Compound & Space group & Method & Remark & Enthalpy of mixing ΔH_mix from the Pm3̄m end members Pd₃Ag and Pd₃Au [meV atom⁻¹] \\
\hline
Pd9Ag2Au & P-3m1 & LDA & doubtful: it includes the strain energy of another functional's geometry & -3.140 \\
Pd₉AgAu₂ & P3̄m1 & WC & doubtful: it includes the strain energy of another functional's geometry & -2.777 \\